Calculated properties

Crystal & Space group & Case & Method & Remark & Smallest-magnitude principal value of the ¹⁷⁷Hf hyperfine tensor [MHz] & Intermediate-magnitude principal value of the ¹⁷⁷Hf hyperfine tensor [MHz] & Largest-magnitude principal value of the ¹⁷⁷Hf hyperfine tensor [MHz] \\
\hline
monoclinic HfO2 & P21/c & vacancy of Hf, charge -1, spin 1/2, about C1 symmetry, nucleus: Hf with 7 O at 2.05 to 2.24 Å, 5.77 Å from the atom with the most spin & HSE & the state is in doubt; the isotropic part lacks core polarization & 0.97 & 0.98 & 1.25 \\
hafnium zirconium oxide HfZrO4 & Pc & N(i) center, polar orthorhombic phase, Hf and Zr in alternate (001) planes, charge +2, spin 1/2, about C1 symmetry, nucleus: Hf with 7 O at 1.97 to 2.27 Å and 1 N at 2.37 Å, 2.37 Å from the atom with the most spin & HSE & the isotropic part lacks core polarization & -4.43 & -10.6 & -12.1 \\
HfSiO4 & I41/amd & V(Hf) center, charge -3, spin 1/2, about Cs symmetry, nucleus: Hf with 8 O at 1.96 to 2.36 Å, 2.35 Å from the atom with the most spin & HSE & this charge is never the stable one; the isotropic part lacks core polarization & -11.8 & -12.3 & -13.6 \\